DFT results

Crystal; Symmetry; Case; Method; Remark; Result; experiment
2H-YCuO2; P63/mmc; V substituting for Cu, 1 in 8; DFT (r2SCAN); -; "lattice parameter along the a axis 3.545 Å; unit cell dimension c 11.33 Å; average of the 2 shortest interatomic distances from the doping site 1.812 Å; relative change in volume per atom 0.659 %"; -
HfTi2VSe8; -; Cl substituting for Se (next to 1 Hf and 2 Ti) in a sheet, 1 in 16; DFT (r2SCAN); -; "lattice parameter along the a axis 6.220 Å; b-axis lattice constant 7.225 Å; thickness between the outermost atoms 3.105 Å; average of the 3 shortest interatomic distances from the doping site 2.658 Å; ΔA_atom/A_atom 1.248 %"; -
LaCuO3; R-3c; As substituting for Cu, 25% As; DFT (r2SCAN); -; "lattice parameter along the a axis 5.533 Å; unit cell dimension c 13.27 Å; average of the 6 shortest interatomic distances from the doping site 1.843 Å; relative change in volume per atom 2.468 %"; -
orthorhombic Fe6B2Ge; Immm; point defect Ga_B (next to 1 B and 8 Fe), 1 out of 8; DFT (PBEsol); -; "lattice parameter along the a axis 6.656 Å; b-axis lattice constant 6.961 Å; unit cell dimension c 7.816 Å; average of the 9 shortest interatomic distances from the doping site 2.288 Å; relative change in volume per atom 3.804 %"; -
tetragonal PdAuSn4; P4/mmm; point defect Cd_Sn, doped with 6.25% cadmium; DFT (r2SCAN); -; "lattice parameter along the a axis 4.641 Å; unit cell dimension c 6.617 Å; average of the 10 shortest interatomic distances from the doping site 3.091 Å; relative change in volume per atom -0.747 %"; -
Ge5Si7; Pmm2; B substituting for Si (site 3 of 7), 1 in 28; DFT (r2SCAN); -; "lattice parameter along the a axis 3.887 Å; b-axis lattice constant 3.878 Å; unit cell dimension c 16.54 Å; average of the 4 shortest interatomic distances from the doping site 2.138 Å; relative change in volume per atom -1.668 %"; -
monoclinic Na2AcYSe4; P2/m; point defect Cd_Na (site 1 of 2), 1 out of 8; DFT (r2SCAN); -; "lattice parameter along the a axis 7.379 Å; b-axis lattice constant 4.294 Å; unit cell dimension c 7.465 Å; average of the 6 shortest interatomic distances from the doping site 2.934 Å; relative change in volume per atom -1.015 %"; -
monoclinic Ga3Al5P5As3; Cm; -; DFT (r2SCAN); -; "lattice parameter along the a axis 25.70 Å; b-axis lattice constant 3.923 Å; unit cell dimension c 6.792 Å"; -
monoclinic Co3AgCu; Pm; -; DFT (PBEsol); -; "lattice parameter along the a axis 2.553 Å; b-axis lattice constant 4.160 Å; unit cell dimension c 11.31 Å"; -
orthorhombic TbZn3; Pnma; -; DFT (PBEsol); -; "lattice parameter along the a axis 6.548 Å; b-axis lattice constant 4.337 Å; unit cell dimension c 9.887 Å; ρ_calc 8.399 g/cm^3; average nearest-neighbor distance ⟨d_NN⟩ 2.635 Å; minimum atomic pair distance r_min 2.518 Å"; -
Nb6WRh; Pm-3; Mn substituting for W, 1 in 4; DFT (r2SCAN); -; "lattice parameter along the a axis 5.164 Å; average of the 12 shortest interatomic distances from the doping site 2.852 Å; relative change in volume per atom -1.061 %"; -
FeAl; Pm-3m; Cr substituting for Fe, 1 in 16; DFT (r2SCAN); doubtful; "lattice parameter along the a axis 2.924 Å; relative change in volume per atom 7.943 %"; -
L12 TiPt3; -; point defect Ir_Pt, 1 out of 24; DFT (r2SCAN); -; "lattice parameter along the a axis 3.917 Å; average of the 12 shortest interatomic distances from the doping site 2.752 Å; relative change in volume per atom -0.274 %"; -
tetragonal Ca2ZnNAs; P4/mmm; point defect Sb_As, 1 out of 6; DFT (r2SCAN); -; "lattice parameter along the a axis 4.889 Å; unit cell dimension c 3.919 Å; average of the 12 shortest interatomic distances from the doping site 3.280 Å; relative change in volume per atom 1.403 %"; -
orthorhombic Cu2CdSiSe4; Pmn2_1; point defect Ta_Cd, 1 out of 4; DFT (r2SCAN); -; "lattice parameter along the a axis 8.005 Å; b-axis lattice constant 6.812 Å; unit cell dimension c 6.560 Å; average of the 4 shortest interatomic distances from the doping site 2.530 Å; relative change in volume per atom -0.246 %"; -
monoclinic Al8P5As3; Cm; point defect Si_As (site 2 of 2), doped with 8.33% silicon; DFT (r2SCAN); -; "lattice parameter along the a axis 12.91 Å; b-axis lattice constant 7.813 Å; unit cell dimension c 6.796 Å; average of the 4 shortest interatomic distances from the doping site 2.416 Å; relative change in volume per atom 0.102 %"; -
tetragonal VMo8; I4/mmm; -; DFT (r2SCAN); -; "lattice parameter along the a axis 9.393 Å; unit cell dimension c 3.134 Å"; -
tetragonal MgLa2Ni4Ge3; P-4m2; -; DFT (r2SCAN); -; "lattice parameter along the a axis 4.181 Å; unit cell dimension c 9.969 Å"; -
tetragonal SrAu2Zn2; P4/nmm; -; DFT (r2SCAN); -; "lattice parameter along the a axis 4.524 Å; unit cell dimension c 10.40 Å; ρ_calc 9.550 g/cm^3; average nearest-neighbor distance ⟨d_NN⟩ 2.756 Å; minimum atomic pair distance r_min 2.558 Å"; -
tetragonal Sr2RhAuC; P4/mmm; -; DFT (r2SCAN); -; "lattice parameter along the a axis 5.476 Å; unit cell dimension c 3.841 Å; ρ_calc 7.024 g/cm^3; average nearest-neighbor distance ⟨d_NN⟩ 2.532 Å; mean C–neighbor distance (2 nearest neighbors) 1.920 Å"; -
hexagonal GaTe; P6_3/mmc; -; r²SCAN+D3(BJ); -; "lattice parameter along the a axis 4.069 Å; unit cell dimension c 17.00 Å"; a = 4.06, c = 16.96 Å (GaS type)
Ni2H; P-3m1; -; DFT (r2SCAN); -; "lattice parameter along the a axis 2.517 Å; unit cell dimension c 4.189 Å; ρ_calc 8.555 g/cm^3; average nearest-neighbor distance ⟨d_NN⟩ 1.815 Å; minimum atomic pair distance r_min 1.815 Å"; -
cubic CrIrGa2; Fm-3m; point defect Rh_Ir, 1 out of 8; DFT (PBEsol); -; "lattice parameter along the a axis 6.025 Å; average of the 8 shortest interatomic distances from the doping site 2.597 Å; relative change in volume per atom -0.110 %"; -
rhombohedral GaS; R-3m; point defect Bi_S, 1 out of 26; r²SCAN+D3(BJ); -; "lattice parameter along the a axis 3.623 Å; unit cell dimension c 23.21 Å; average of the 3 shortest interatomic distances from the doping site 2.627 Å; relative change in volume per atom 1.829 %"; -
hexagonal Zr2Pt2GaAl; P-6m2; point defect Ge_Ga, 1 out of 6; DFT (r2SCAN); -; "lattice parameter along the a axis 4.460 Å; unit cell dimension c 6.013 Å; average of the 3 shortest interatomic distances from the doping site 2.583 Å; relative change in volume per atom -0.010 %"; -
tetragonal Rb3IrO4; I4/mmm; -; DFT (r2SCAN); -; "lattice parameter along the a axis 6.542 Å; unit cell dimension c 7.411 Å"; -
rhombohedral CsIBr2; R-3m; -; DFT (r2SCAN); -; "lattice parameter along the a axis 6.584 Å; unit cell dimension c 13.02 Å; ρ_calc 4.276 g/cm^3; average nearest-neighbor distance ⟨d_NN⟩ 2.986 Å; mean Cs–neighbor distance (8 nearest neighbors) 3.829 Å"; CsIBr2 (orthorhombic, Pnma): density = 4.2 g/cm³
tetragonal ScPd4As2; P4_2/mnm; -; DFT (r2SCAN); -; "lattice parameter along the a axis 7.613 Å; unit cell dimension c 4.022 Å"; -
tetragonal Ag3Ga2AlSe6; I-4; point defect Zn_Ga (site 2 of 3), 1 out of 4; DFT (r2SCAN); -; "lattice parameter along the a axis 5.994 Å; unit cell dimension c 32.96 Å; average of the 4 shortest interatomic distances from the doping site 2.442 Å; relative change in volume per atom -0.463 %"; -
wolframite-type ScTaO4; -; point defect Zn_Sc, 1 out of 4; DFT (r2SCAN); -; "lattice parameter along the a axis 4.786 Å; b-axis lattice constant 5.699 Å; unit cell dimension c 5.091 Å; average of the 6 shortest interatomic distances from the doping site 2.101 Å; relative change in volume per atom -0.631 %"; -
c-BN; -; point defect Co_B, 1 out of 27; DFT (r2SCAN); -; "lattice parameter along the a axis 3.642 Å; average of the 4 shortest interatomic distances from the doping site 1.779 Å; relative change in volume per atom 2.717 %"; -
orthorhombic Ag2CdSiS4; Pmn2_1; point defect Sb_Si, 1 out of 4; DFT (r2SCAN); -; "lattice parameter along the a axis 7.736 Å; b-axis lattice constant 7.051 Å; unit cell dimension c 6.710 Å; average of the 4 shortest interatomic distances from the doping site 2.496 Å; relative change in volume per atom 2.813 %"; -